Mo4SSeTe6 (space group P3m1) by HSE06@PBE (remark: doubtful: the step to a band edge, which was taken from another method's bands, may not hold here) -> calculated VBM–CBM gap 0.55 eV